Calculated properties

gas-phase reaction MoOF → MoF + O by r2SCAN-D4//PBE0-D3(BJ) (remark: not checked against measurements) -> molar reaction enthalpy at 298 K 633.1 kJ/mol
insertion reaction PtCl2(CO)2 + SiF2 → Pt(SiClF2)Cl(CO)2 in the gas phase by CCSD(T)//ωB97X-D3(BJ) (remark: the same calculation in ωB97M-V missed its lab check on transition metals' reaction enthalpies) -> ΔH of reaction at 298 K -265.9 kJ/mol